Simulation summary

HSE run on MgPbP2 (space group No. 122) finished: average volume per atom = 26.2 Å³/atom
HSE03 run on MnFe3Co2Pd4 (space group Pmm2) finished: magnetic moment per atom = 1.94 μB per atom
MN12-SX run on tungsten (space group No. 227), +2.25% biaxial (001) strain at constant perpendicular cell length finished: average DOS within approximately ±0.2 eV of the Fermi level = 0.914 states/eV per atom
HSE run on IrSn2 (space group Fm-3m), -0.75% biaxial strain in the (110) plane finished: average DOS within approximately ±0.2 eV of the Fermi level = 0.342 states/eV per atom, average v_F = 8.989 10⁵ m/s
r²SCAN run on Ta2SC (space group No. 194) finished: calculated density = 12.29 g/cm³, average distance from each atom to its closest neighbor = 2.304 Å, a-axis lattice constant = 3.320 Å, unit-cell edge length c = 11.49 Å, avg. NN distance at the Ta site (3 neighbors) = 2.194 Å
SevenNet-0 (machine-learned potential) run on PdRuF6 (space group No. 143) finished: average volume per atom = 14.3 Å³/atom
rSCAN run on BaAlBr6 (space group No. 225) finished: calculated E_gap = 0.00 eV
GGA-PBEsol run on Sc3In3HfSe8 (space group R-3m) finished: average volume per atom = 25.2 Å³/atom
OFR2 run on SrPbHf2O6 (space group No. 44) finished: calculated E_gap = 3.56 eV
r2SCAN+rVV10 run on MoTiTe4 (space group No. 10) (remark: doubtful: a missing or small moment may come from starting with too little spin, or none) finished: avg. NN distance at the Mo site (6 neighbors) = 2.750 Å
GGA-PBEsol run on MnFe3PtNi (space group Pmm2) (remark: doubtful) finished: bulk modulus K = 201 GPa
PBEsol+DMFT run on CaMgCo4 (space group No. 216), +1.5% strain along the [001] axis, no transverse cell relaxation finished: largest long-lived d-shell local moment in the paramagnetic state = 0.729 Bohr magnetons, largest equal-time local magnetic moment of any d shell = 1.528 Bohr magnetons, quasiparticle mass enhancement 1/Z = 2.470
r²SCAN run on ZrTa5B6 (space group C2/m), +2% biaxial strain in the (001) plane, other dimensions held finished: calculated E_gap = 0.00 eV
GGA-PBEsol run on CsPbGeO3F (space group No. 187) finished: lowest zone-center optical phonon frequency (negative if imaginary) = -192.3 cm-1
HSE run on InAlPSb (space group No. 156) finished: formation enthalpy = -0.32 eV per atom
r²SCAN run on YRuPO (space group No. 129), biaxial ε_∥ = +0.5%, (001) plane finished: out-of-plane strain ε_⊥ for the (001) orientation = -0.567 %